Crystal	Case	Functional	Remark	Direct NMP hole capture cross section, 300 K, charge state 0 [cm²]
sinoite (Si2N2O)	missing oxygen atom, total spin moment of 1 μB in the +1 charge state and 0 μB in the 0 charge state	HISS + one-dimensional multiphonon theory with HSE06 coupling	one charge is never the lowest (negative U); such values missed their lab check badly, and real capture can be far faster	1.5e-14